Simulation summary

Within LDA on r²SCAN+rVV10 geometries, a free film of body-centred tetragonal (P42/mnm) ZnO (with water at a chemical potential of -1.5 eV from a free molecule's energy at 0 K, from bulk and surface energies alone) (remark: the same calculation in r2SCAN+rVV10 missed its lab check; rough under about 2 nm) is found to have a thickness below which it is more stable than the wurtzite (P63mc) phase (at that phase's density) of 0.67 nm.